| crystal | case | theory | remark | result |
|---|---|---|---|---|
| clean Cu(111) | (1-ethyl-1,4-cyclohexadiene)(ethylbenzene)ruthenium adsorbed on a full inhibitor layer of 3-hexyne (bound by hexyne → C6H9* + ½ H2; 2.7 per nm²), cell footprint 1.48 nm², gas pressure set to 10 Pa | transition-state theory on optB88-vdW//r²SCAN+rVV10 | not checked against measurements; with estimated vibrations | log10(equilibrium coverage) of the molecularly adsorbed species at 250 °C, as a fraction of sites and with reactions neglected -7.6 |
| bare C54-TiSi2(001) | reaction Ru(EtCp)(dmpd) → C14H19Ru* + H* (by C-H scission; Ru(EtCp)(dmpd) = (2,4-dimethylpentadienyl)(ethylcyclopentadienyl)ruthenium), 1.57 nm² cell, gas at 10 Pa | transition-state theory on rev-vdW-DF2//r²SCAN+rVV10 | this method missed its lab check on sticking probabilities; a higher saddle may lie on the way; its electronic state is in doubt; other bonds change too; the adsorbed molecule has a nearly broken bond; the slab has a lower form; with estimated vibrations | common logarithm of the net per-site reaction rate in s⁻¹ at 150 °C, competition from other reactions ignored 4.1; common logarithm of the net per-site reaction rate in s⁻¹ at 250 °C, competition from other reactions ignored 4.1; common logarithm of the net per-site reaction rate in s⁻¹ at 350 °C, competition from other reactions ignored 4.1; common logarithm of the net per-site reaction rate in s⁻¹ at 450 °C, competition from other reactions ignored 4.1 |
| bare Ru(0001) | reaction C2H5S* → C2H5* + S* at a full inhibitor layer of diethyl sulfide (bound by Et2S → C2H5S* + C2H5*; 2.5 per nm²), 1.57 nm² cell | transition-state theory on rev-vdW-DF2//r²SCAN+rVV10 | r2SCAN+rVV10 missed its lab check on layers' densities and losses; with estimated vibrations | kB T² d ln k_fwd/dT at 250 °C 0.50 eV; log10 of the forward rate constant in s⁻¹ at 250 °C 8.4; base-10 logarithm of the per-site forward rate in s⁻¹ at 250 °C, assuming no reverse reaction 8.4 |
| wurtzite-structure (B4) CoO(0001) with 5.7 bridging OH per nm², standing in for the native oxide of cobalt | reaction Ru(PhEt)(Et-chd) → Ru(PhEt)* + Et-chd (Ru(PhEt)(Et-chd) = (1-ethyl-1,4-cyclohexadiene)(ethylbenzene)ruthenium), cell footprint 1.40 nm², gas pressure set to 10 Pa | transition-state theory on rev-vdW-DF2//r²SCAN+rVV10 | this method missed its lab check on sticking probabilities; a lower path may exist; this method nearly closes the oxide's gap | log kb (base 10, backward reaction, s⁻¹) at 250 °C 1.3; lg of the reactive collision probability at the surface at 250 °C -9.0 |